DFT results

[HSE06 with spin-orbit coupling where it matters, over all directions] Sr2Zn3O5 in No. 38, carriers: both: me* = 0.35 m_e
[r²SCAN, without spin-orbit coupling, over all directions] cubic MgSiO3 perovskite: me* = 0.47 m_e
[r²SCAN, without spin-orbit coupling, over all directions] Sc2GeTe4 in C2/m: me* = 0.39 m_e
[HSE06 with spin-orbit coupling where it matters, over all directions] SrGa4Se7 in No. 7, carriers: electrons: me* = 0.20 m_e
[HSE06 with spin-orbit coupling where it matters] Sb2Te2S in No. 166: me* = 0.19 m_e
[HSE06 with spin-orbit coupling where it matters, over all directions] Ba2Sc2O5 in Pbam: me* = 1.07 m_e
[HSE06 with spin-orbit coupling where it matters, over all directions] Ag2CdGeTe3Se in No. 8: me* = 0.11 m_e
[r2SCAN meta-GGA] Cd8Te7S in F-43m: me* = 0.12 m_e
[HSE06 with spin-orbit coupling where it matters, over all directions] Cd2AuGaSe4 in No. 8: me* = 0.09 m_e
[HSE06 with spin-orbit coupling where it matters, over all directions] alpha-ZnP2 in No. 96: me* = 0.84 m_e
[r²SCAN, without spin-orbit coupling, over all directions] Lu2O3 in No. 206: me* = 0.45 m_e
[r²SCAN, without spin-orbit coupling, over all directions] Cs5Te3 in No. 87: me* = 0.50 m_e
[r²SCAN, without spin-orbit coupling, over all directions] ordered Sn0.25Si0.75O2 in No. 154: me* = 0.72 m_e
[r²SCAN+rVV10, without spin-orbit coupling, over all directions] Li2TeCl6 in No. 162: me* = 1.62 m_e
[r2SCAN meta-GGA] Ba2HfO4 in No. 139: me* = 0.56 m_e
[r2SCAN meta-GGA] Bi2Ge2O7 in No. 12: me* = 0.59 m_e